When Ar_i in 2H-tungsten diselenide in P63/mmc is calculated with DFT-HSE06, the nearest-neighbour Ar–Se distance, charge state 0 is 2.76 Å.